SrTl3 [Pm-3m] was studied in DFT-r2SCAN, where its partial DOS of Sr 4d states at EF per eV and Sr atom equals 0.57, its partial DOS of Tl 6s states at EF per eV and Tl atom equals 0.063 and its partial DOS of Tl 6p states at EF per eV and Tl atom equals 0.46.

tetragonal Y-Sc-Ag compound Y2ScAg2 [P4/mbm, No. 127] was studied in DFT-r2SCAN, where its DOS at EF equals 0.97 per eV per atom.

Within DFT-r2SCAN, monoclinic La2Ga3Ge2 (lanthanum gallium germanide) [C2/m, No. 12] is found to have an average Bader volume per La atom of 23.5 Å^3, an average Bader volume per Ga atom of 20.2 Å^3 and an average Bader volume per Ge atom of 26.6 Å^3.

monoclinic FeNiSb6 (iron nickel antimonide) [C2/m, No. 12] was studied in DFT-r2SCAN, where its first-neighbor distance r(Fe–Sb) equals 2.51 Å and its first-neighbor distance r(Ni–Sb) equals 2.56 Å.

Within r2SCAN+rVV10, monoclinic KBeCl3 (potassium beryllium chloride) [C2/m, No. 12] is found to have a 3p orbital population per K atom (occupied states) of 6.0, a VBM-referenced center of mass of the occupied K 3p partial DOS of -11.23 eV, a 3p orbital population per Cl atom (occupied states) of 5.5 and a VBM-referenced center of mass of the occupied Cl 3p partial DOS of -1.35 eV.

monoclinic C18H8Mn2O6 [P21/c, No. 14] was studied in r2SCAN+rVV10, where its atomic volume equals 11.6 A^3/atom.

tetragonal Mg14CrVO16 (magnesium chromium vanadium oxide) [P4/mmm, No. 123] was studied in r2SCAN+U, where its m*_DOS (electrons) equals 5.4 m_0, its Nc at 300 K equals 3.2e+20 cm^-3, its energy difference from the first conduction band to the next with the same spin equals 0.63 eV, its effective mass of a hole (m*h) equals 38 m_0, its hole DOS effective mass equals 13 m_0 and its valence-band effective DOS at 300 K equals 1.1e+21 cm^-3.

rhombohedral In-Ga compound In6Ga7 [R-3m, No. 166] was studied in DFT-r2SCAN, where its partial DOS of In 5s states at EF per eV and In atom equals 0.13, its partial DOS of In 5p states at EF per eV and In atom equals 0.28, its partial DOS of Ga 4s states at EF per eV and Ga atom equals 0.11 and its partial DOS of Ga 4p states at EF per eV and Ga atom equals 0.28.

Cs2RbPb2Cl7 [I4/mmm] was studied in r2SCAN+rVV10, where its 5p orbital population per Cs atom (occupied states) equals 6.0, its VBM-referenced center of mass of the occupied Cs 5p partial DOS equals -7.88 eV, its 4p orbital population per Rb atom (occupied states) equals 6.0, its VBM-referenced center of mass of the occupied Rb 4p partial DOS equals -10.76 eV, its 6s orbital population per Pb atom (occupied states) equals 1.9 and its VBM-referenced center of mass of the occupied Pb 6s partial DOS equals -6.53 eV.

Within DFT-r2SCAN, orthorhombic La-Mg-Zn compound La3Mg2Zn9 [Immm, No. 71] is found to have a spectral width of the indefinite-permittivity range of 0.00 eV and a ⟨ε2^inter⟩ (800–2500 nm) of 46.

monoclinic C14H12N2O5S [P21, No. 4] was studied in r2SCAN+rVV10, where its m*_DOS (electrons) equals 9.8 m_0, its Nc at 300 K equals 7.7e+20 cm^-3, its spacing of the two lowest CBs equals 0.00 eV, its effective mass of a hole (m*h) equals 4.6 m_0, its hole DOS effective mass equals 9.8 m_0 and its valence-band effective DOS at 300 K equals 7.7e+20 cm^-3.

trigonal NaTlNpF6 (sodium thallium neptunium fluoride) [P-31c, No. 163] was studied in r2SCAN+U, where its ⟨q_Bader⟩(Na) equals 0.91 e, its ⟨q_Bader⟩(Tl) equals 0.92 e, its ⟨q_Bader⟩(Np) equals 2.77 e and its ⟨q_Bader⟩(F) equals -0.77 e.

Within DFT-r2SCAN, tetragonal Ba-Mg-Rh-Ga compound BaMg2RhGa [P4/mmm, No. 123] is found to have a first-neighbor distance r(Rh–Ga) of 2.43 Å, a first-neighbor distance r(Mg–Rh) of 2.53 Å and a first-neighbor distance r(Ba–Mg) of 3.51 Å.

trigonal AgNiScF6 (silver nickel scandium fluoride) [P-31c, No. 163] was studied in r2SCAN+U, where its elastic stiffness C11 equals 107 GPa, its elastic stiffness C12 equals 66.0 GPa, its elastic stiffness C13 equals 40.5 GPa, its elastic stiffness C33 equals 44.4 GPa, its elastic stiffness C44 equals 14.2 GPa and its elastic stiffness C15 equals 5.0 GPa.

Within r2SCAN+U, orthorhombic Sr8Co4Fe4O23 (strontium cobalt iron oxide) [Imm2, No. 44] is found to have a ρ of 5.58 g/cm^3.

Within r2SCAN+rVV10, triclinic C12H17ClN4O [P-1, No. 2] is found to have an elastic stiffness C44 of 9.5 GPa, an elastic stiffness C55 of 2.9 GPa, an elastic stiffness C66 of 7.6 GPa, an elastic stiffness C14 of -2.8 GPa, an elastic stiffness C15 of 0.6 GPa and an elastic stiffness C16 of -5.0 GPa.